{"formula": "GaS", "sg": "No. 8", "xc": "HSE06+D3(BJ)", "modulus of rigidity (Hill average) [GPa]": 26.41, "E_VRH [GPa]": 65.31, "Poisson's ratio νH in the Hill approximation": 0.237}
{"formula": "YRhPtSi2", "sg": "No. 129", "case": "neutral missing Y atom, 40-atom cell, chemical potentials of the pure elements", "xc": "SG4", "remark": "doubtful: it includes the strain energy of another functional's geometry", "formation enthalpy [eV]": 4.75}
{"formula": "LiCrBr4", "sg": "No. 10", "case": "free-standing 2D crystal, 2L", "xc": "PBEsol+SOC", "net magnetic moment μ [μ_B/atom]": 0.50}
{"formula": "Co5Cu2(100) surface", "sg": "No. 71", "case": "film thickness 4.9 Å", "xc": "r²SCAN", "net magnetic moment μ [μ_B/atom]": 1.37}
{"formula": "Sc4Ni2GaGe4(110) surface", "sg": "No. 12", "case": "film thickness 7.6 Å", "xc": "PBEsol", "density of states within about 0.2 eV of the Fermi energy [states/eV per atom]": 0.708}
{"formula": "HfSe", "sg": "No. 109", "case": "Bi substitutional on Hf, substituted fraction x = 1/18", "xc": "LDA", "remark": "doubtful: it includes the strain energy of another functional's geometry", "substitution energy [eV]": 4.21}
{"formula": "Sr2CoAuN", "sg": "No. 123", "case": "neutral antisite Au on the Sr sublattice, 30-atom cell, chemical potentials of the pure elements", "xc": "r2SCAN+rVV10", "remark": "doubtful: it includes the strain energy of another functional's geometry", "formation enthalpy [eV]": 2.69}
{"formula": "Nb2MnSi2(100) surface", "sg": "No. 127", "case": "film thickness 12.6 Å", "xc": "r²SCAN", "remark": "not the ground state", "surface energy γ [J/m2]": 2.67}